Calculated properties

Task: estimate the hybrid DFT (HSE06) result for SnPbGe<sub>3</sub>Si<sub>3</sub> (space group #6) (-2% (001) biaxial strain).
Answer: ΔE vs. the undeformed cell 9.872 meV atom⁻¹ and mean biaxial stress (tension positive) -3.201 GPa

Q: What does rVV10 give for WSnSSe<sub>3</sub> (space group #31)?
A: The calculated energy gap is 0.00 eV.

Task: estimate the PBEsol+SOC result for Ba<sub>2</sub>FeInO<sub>6</sub> (space group #225) (remark: not the ground state).
Answer: net magnetic moment μ 0.31 μB/atom

Q: What does DFT (r2SCAN) give for Li2Ga2Se3Te (space group C2) (+1% biaxial strain in the (010) plane)?
A: The V/N is 25.1 Å^3/atom.